DFT results

| Formula | Space group | Method | ΔE_f [eV per atom] |
|---|---|---|---|
| TiPb2NbO6 | Pmm2 | MS2 | -2.26 |